Compound, Space group, System, Functional, Remark, Result
TlCrOsO6, "P312, #149", "(11-20) surface, d_slab = 5.1 Å", HISS, -, maximum spin magnetic moment on a single atom 0.968 μB
Ru2ZnAl3, "P4/mmm, #123", "lithium replacing zinc, on 1 of 4 sublattice sites", AM05, doubtful: it includes the strain energy of another functional's geometry, substitution energy E_sub 0.0 eV
MgW4Ir5, "P4/mmm, #123", "(110) surface, d_slab = 5.9 Å", vdW-DF2, doubtful, electronic density of states near the Fermi level (within about 0.2 eV) 0.856 states/eV per atom
CsAlSe2, Ama2, -, DFT-PBEsol, -, lowest optical-branch frequency at the BZ center (negative for an imaginary mode) 21.14 1/cm
VFe2Ni, "P4/mmm, #123", "neutral nickel vacancy defect, 32 atoms/cell", DFT-PBEsol, doubtful, electronic density of states near the Fermi level (within about 0.4 eV) 0.895 states/eV per atom; spin polarisation in the vicinity of the Fermi level -35.91 %; M_tot per cell 20.15 μB; maximum spin magnetic moment on a single atom 1.772 μB
In2GaP2Sb, Cm, -, DFT-PBEsol, -, average volume per atom 26 Å³ per atom
GeSiCSn, "Pmm2, #25", "(010) surface, d_slab = 13.2 Å", HSE12s, -, E_vac − E_F 4.2 eV
Ni2Cu7, "P-31m, #162", "(10-10) surface, d_slab = 11.2 Å", DFT (LDA), -, electronic density of states near the Fermi level (within about 0.2 eV) 0.660 states/eV per atom
Sn2CdTeS2, "Cmcm, #63", -, DFT-r2SCAN, -, electronic density of states near the Fermi level (within about 0.4 eV) 0.083 states/eV per atom
K2Mg3SiP4, "C2, #5", "copper replacing magnesium (site 1 of 3), on 1 of 9 sublattice sites", DFT-HSE06, -, calculated max. energy gap near E_F 1.721 eV; calculated gap between the highest occupied and lowest unoccupied levels 0.000 eV
RbK2Bi, P-6m2, -, GAM, -, calculated electronic band gap 0.0 eV
Pb5CdS6, C2/m, "(010) surface, 18.5 Å film", DFT (LDA), -, conduction band minimum below the vacuum level 4.2 eV
indium diiodide (InI2), -, "film, in (001) orientation,, ca. 11 Å thick, outermost iodine exchanged for chlorine", DFT-r2SCAN, -, conduction band minimum below the vacuum level 4.0 eV
Y6Sb5Se, "C2/m, #12", -, MS-PBEl, -, electronic density of states near the Fermi level (within about 0.4 eV) 0.215 states/eV per atom
VW4CN4, "P3m1, #156", "arsenic replacing nitrogen (site 4 of 4), on 1 of 16 sublattice sites", PBEsol+DMFT, -, largest long-lived d-shell local moment in the paramagnetic state 0.114 μB; largest instantaneous d-shell magnetic moment 1.713 μB
Ru2AgCu3, "Amm2, #38", -, SevenNet-0 (machine-learned potential), -, lowest optical-branch frequency at the BZ center (negative for an imaginary mode) 11.36 1/cm